At the transition-state theory on RPBE//r²SCAN+rVV10 level, the reaction O-MoOCl3* + H2O → O-MoOCl2(OH)* + HCl (co-reactant's ligand exchange; following O-H* + MoOCl4 → O-MoOCl3* + HCl; the grafted Mo is bonded to one O of the surface) on α-cristobalite SiO2(101) with 4.9 single silanols per nm² (1.63 nm² cell) (remark: r2SCAN+rVV10 missed its lab check on barriers; the products lie above the transition state) shows a log10 of the rate of crossing the barrier in s⁻¹ (from the gas at 1 Torr, per free site, 100 °C) of 0.6, a log10 of the rate of crossing the barrier in s⁻¹ (from the gas at 1 Torr, per free site, 200 °C) of 0.7, a log10 of the rate of crossing the barrier in s⁻¹ (from the gas at 1 Torr, per free site, 300 °C) of 0.7, a log10 of the rate of crossing the barrier in s⁻¹ (from the gas at 1 Torr, per free site, 400 °C) of 0.8, a log10 of the rate constant of crossing the barrier in s⁻¹ (from the adsorbed state, 100 °C) of 6.1 and a log10 of the rate constant of crossing the barrier in s⁻¹ (from the adsorbed state, 200 °C) of 7.3.

According to HSE06, an iron-for-silicon substitution (Fe_Si) in 4H-SiC (in its lowest form at each charge) (remark: the spin is unsure; not checked against measurements) has a relaxation volume (charge +1, Fermi level at the valence band top) of 2.1 Å³, a relaxation volume (charge +1, Fermi level at the conduction band bottom) of 2.5 Å³, a slope of the formation energy with tensile biaxial strain in the (001) plane (charge +1, Fermi level at the valence band top) of -22 meV/% and a slope of the formation energy with tensile strain under uniaxial stress along [100] (charge +1, Fermi level at the valence band top) of -9 meV/%.

According to PBEsol, Ni [Fm-3m] (in shear on (110) along [1-10], other stresses relaxed) (remark: this method missed its lab check) has an ideal shear strength (first peak of the true stress) of 7.57 GPa and a ratio of the ideal strength to the shear modulus of 0.111.

According to RPBE + harmonic transition-state theory on rescaled rev-vdW-DF2 geometries and vibrations, inward diffusion of F at the Al/Rh-terminated RhAl(110) surface (1.3 F atoms/nm², from its most stable site on the surface to that 2.15 to 4.3 Å deep) (remark: not checked against measurements; has an imaginary mode, so a lower structure may lie near) has a log10 of the rate constant in s⁻¹ (200 °C) of -42.4, a log10 of the rate constant in s⁻¹ (300 °C) of -33.0 and a log10 of the rate constant in s⁻¹ (400 °C) of -26.4.

According to r2SCAN, a vacancy of Sn in rutile SnO2 [P42/mnm] (charge -4, atom: O with 2 Sn at 1.92 to 1.95 Å, 2.2 Å from the defect) has a Bader charge of O (ground state) of -1.25 e and a change in the Bader charge of O (from the perfect crystal) of 0.04 e.

At the r2SCAN level, Rh [Fm-3m] (in tension along [111], other stresses relaxed) (remark: run without spin, though a magnetic state lies lower at the highest stress; past the first instability in r2SCAN) shows a transverse strain (along [1-10], at 10% tensile strain) of -1.6 %, a transverse strain (along [1-10], at 12.5% tensile strain) of -1.9 %, a transverse strain (along [1-10], at 15% tensile strain) of -2.3 %, a transverse strain (along [1-10], at 17.5% tensile strain) of -2.5 %, a transverse strain (along [1-10], at 20% tensile strain) of -2.8 % and a transverse strain (along [1-10], at 22.5% tensile strain) of -3.0 %.

According to ωB97M-V//r²SCAN+rVV10, N2H4 adsorbed on the bare a-InGaZnO4 surface (a = amorphous) (coverage 0.86 per nm², intact) (remark: not checked against measurements; one small patch, and a learned potential made the glass) has an adsorption energy (negative if bound) of -2.10 eV.

According to r²SCAN with semicore states, an In atom (bonded to 6 O at 2.03 to 2.33 Å) in a-InGaO (In:Ga = 3:1) (defect-free, quenched sample 1) (remark: such values missed their lab check, which had only other elements; a learned potential made the glass) has a quadrupole coupling C_Q of ¹¹⁵In of 213 MHz.

At the r²SCAN-D4//ωB97X-D3(BJ) level, the reaction Al(OH)(g) + e⁻ → Al⁺(g) + OH(g) + 2e⁻ (remark: not checked against measurements) shows a thermochemical threshold energy at 0 K of 11.61 eV.

According to r²SCAN+rVV10//rev-vdW-DF2, the bond-breaking step that turns adsorbed CNH into adsorbed CN plus hydrogen adatom on Al/Co-terminated CoAl(110) (remark: not checked against measurements; the slab's lower magnetic state isn't used) has a reaction energy (each species adsorbed separately) of -0.54 eV.

According to B3LYP-D4/C-PCM with no outer waters, the Cu(C3H2O4)2(H2O)³⁻ ion in water solution (T-shaped, singlet, ligand bound by 2 carboxyl O; ligand, in any protonation state: malonate) has a bond length from Cu to the ligand's carboxyl O of 1.913 Å and a bond length from Cu to water of 2.435 Å.

According to LAK with a full core hole on r²SCAN geometries, an O atom (neighbours In at 2.05 Å (which has 5 O), In at 2.11 Å (6 O), In at 2.22 Å (6 O)) in a-InGaZnO (In:Ga:Zn = 4:1:1) (defect-free, quenched sample 2, 1 eV broadening, energy scale calibrated to ZnO's measured peak) (remark: not checked against measurements; a learned potential made the glass) has a peak cross-section of the O K-edge absorption (1st of 3 peaks) of 0.89 Mb, a peak cross-section of the O K-edge absorption (2nd of 3 peaks) of 0.73 Mb and a peak cross-section of the O K-edge absorption (3rd of 3 peaks) of 0.34 Mb.